Computed values

Compound, Case, Theory, Remark, out-of-plane polarization at the film center normalized to the bulk value [%]
"TiN/o-Hf₀.₅Zr₀.₅O₂/TiN stack in short circuit ((001)-oriented Pca2_1 film, Ti-terminated (111) electrodes)", "8 cation planes thick, ordered alloy, rock-salt TiN strained to fit the film, abrupt single-domain model, polarization counted from cubic fluorite, with La in place of all the outermost cations and 1/2 O removed for each outermost cation at its top interface, polarized away from the top interface", r²SCAN+rVV10, not checked against measurements; the film became distorted at an interface, 75
shorted metal-ferroelectric-metal structure of Pca2_1 ZrO₂(111) with Co(0001) as top and bottom electrodes, "6 cation planes thick, hcp Co strained to fit the film, abrupt single-domain model, polarization counted from cubic fluorite", r²SCAN+rVV10, not checked against measurements; an electrode reconstructed, 101
"HfN/o-ZrO₂/HfN stack in short circuit ((001)-oriented Pca2_1 film, N-terminated (111) electrodes)", "8 cation planes thick, rock-salt HfN strained to fit the film, abrupt single-domain model, polarization counted from cubic fluorite", r²SCAN+rVV10, not checked against measurements; an electrode reconstructed, 105
"TiN/o-ZrO₂/TiN stack in short circuit ((001)-oriented Pca2_1 film, Ti-terminated (111) electrodes)", "8 cation planes thick, rock-salt TiN strained to fit the film, abrupt single-domain model, polarization counted from cubic fluorite, with 1/2 O removed for each outermost cation at its top interface, polarized away from the top interface", r²SCAN+rVV10, not checked against measurements, 92